Task: estimate the OFR2 result for Ta$_{3}$Ru (Pm$\bar{3}$n) (remark: doubtful: it includes the strain energy of another functional's geometry).
Answer: E − E(P4/mmm) 9.15 meV per atom

Task: estimate the DFT (r2SCAN) result for SrTa$_{2}$O$_{6}$ (P$\bar{3}$1m).
Answer: E − E(P4/mmm) 12.20 meV per atom

Q: What does DFT (r2SCAN) give for Mg$_{3}$BN$_{3}$ (P6$_{3}$/mmc)?
A: The E − E(P4/mmm) is -49.24 meV per atom.

Task: estimate the PET-OMat-S (machine-learned potential) result for TaPt (Cmcm).
Answer: E − E(P4/mmm) 59.97 meV per atom

Task: estimate the RPA@r2SCAN result for Ta$_{3}$In (Cmmm).
Answer: E − E(P4/mmm) 45.76 meV per atom

Q: What does HISS give for Nb$_{3}$Ru (Immm) (remark: doubtful: it includes the strain energy of another functional's geometry)?
A: The E − E(P4/mmm) is 15.09 meV per atom.

Q: What does DFT-PBEsol give for ordered Mg$_{0.5}$Zn$_{0.5}$O (R$\bar{3}$m)?
A: The E − E(P4/mmm) is 4.67 meV per atom.

Q: What does EAM (force field) give for B2 TiAl (Pm-3m)?
A: The E − E(P4/mmm) is 117.8 meV per atom.

Q: What does vdW-DF3-opt1 give for RhNiAl$_{2}$ (Pmma) (remark: doubtful: it includes the strain energy of another functional's geometry)?
A: The E − E(P4/mmm) is 2.12 meV per atom.